CsBaIrH6 [#216]
functional: MACE-MPA-0 (machine-learned potential)
formation energy from the elements: -0.52 eV per atom

cubic perovskite BaMoO3 [Pm-3m], Se substituting for Mo, 1 in 8
functional: GGA-PBEsol
DOS within ~0.4 eV of EF: 0.349 states/eV per atom